Simulation summary

Crystal & Case & experimental value & Theory & Remark & Surface energy [J/m2] \\
\hline
zinc-blende silicon carbide & (331)-oriented surface & SiC (phase not stated): mean surface energy 2.8 J/m² (ceramic) & r²SCAN+rVV10 & may be polar & 3.96 \\